Calculated properties

According to HSE06 hybrid DFT, CaLa2Ir (R-3m) has a theoretical band gap of 0.00 eV.